AlHF on the (110) surface of tungsten / rev-vdW-DF2 / shortest bond from adsorbate Al to surface W: 2.60 Å / shortest bond from adsorbate H to surface W: 1.82 Å / Al-F bond length within the adsorbate: 1.66 Å / Al-H bond length within the adsorbate: 1.80 Å
clean (001) surface of C54-TiSi2, reaction Hf(NMe2)4 → Hf(NMe2)3* + NMe2* (Hf(NMe2)4 = tetrakis(dimethylamido)hafnium) at a full inhibitor layer of trimethoxy(propyl)silane (bound by Si(nPr)(OMe)3 → SiC5H13O2* + CH3O*; 1.3 per nm²), less one molecule per cell,, slab cell with a surface area of 1.57 nm² / rev-vdW-DF2//r²SCAN+rVV10 (remark: not checked against measurements; the slab has a lower form) / transition-state energy (relative to the separated reactants): -2.56 eV / activation barrier (from the adsorbed state): 0.64 eV / shift of the transition-state energy by the inhibitor (inhibited less uninhibited surface, each at its best site): 0.05 eV / reaction energy (from the separated reactants to the adsorbed products): -2.92 eV
amorphous Al2O3 with 7.2 OH per nm², reaction tBuCOOH → O2CtBu* + H* (by O-H scission; tBuCOOH = pivalic acid), 1.11 nm² cell / ωB97M-V//r²SCAN+rVV10 (remark: not checked against measurements; one patch of a glass that a learned potential made; the slab has a lower form) / reaction energy (from the separated reactants to the adsorbed products, with the surface annealed): -1.68 eV
BN in F-43m, Mn_B defect, lowest-energy configuration for each charge state / HSE06 hybrid DFT (remark: the spin is unsure; not checked against measurements) / lowest principal value of the elastic dipole (positive if it expands the crystal) (charge +1, Fermi level at the valence band top): 19.9 eV / middle principal value of the elastic dipole (positive if it expands the crystal) (charge +1, Fermi level at the valence band top): 19.9 eV / highest principal value of the elastic dipole (positive if it expands the crystal) (charge +1, Fermi level at the valence band top): 23.1 eV